Formula & Symmetry & Case & Theory & Work function [eV] \\
\hline
tetragonal yttrium scandium germanide Y2ScGe2(100) surface & P4/mbm, No. 127 & thickness t = 3.6 Å & r2SCAN & 3.0 \\
tetragonal titanium aluminum nitride TiAlN(100) surface & I-4m2, No. 119 & thickness t = 8.3 Å & HSE06 & 3.3 \\
intermetallic Fe3Co4 & - & slab cut parallel to the (001) plane, ~10 Å thick ({100} of the parent cubic lattice), outermost Co replaced by Mn & r2SCAN & 3.6 \\
rhombohedral intermetallic Sc4IrCo2(10-11) surface & R-3m, No. 166 & thickness t = 11.2 Å & vdW-DF-cx & 2.4 \\